DFT results

With HISS, we obtain for an O vacancy with added H near the interface of amorphous HfO2 on amorphous InGaZn4O7 (0.9 Å into the amorphous InGaZn4O7 from interface 2) (remark: one site in one model; the glass itself may hold the carrier; the passivant doesn't stay bonded at the defect; a nearby site is lower; a lower state of another sort isn't counted; includes a wider rearrangement of the stack; the same calculation in HSE06 missed its lab check) a (+2/+1) charge transition level above the VBM of amorphous InGaZn4O7 of 3.34 eV. Calculations on O-deficient site (V_O) with added N close to the a-Al2O3/a-InGaZn4O7 interface (z = 5.2 Å into amorphous Al2O3, with z = 0 at interface 1) with TASK (remark: one site in one model; a metastable level in HSE06; the same calculation in HSE06 missed its lab check) yield a (+1/0) charge transition level above the VBM of amorphous InGaZn4O7 of 0.95 eV and a (0/-1) charge transition level above the VBM of amorphous InGaZn4O7 of 1.20 eV.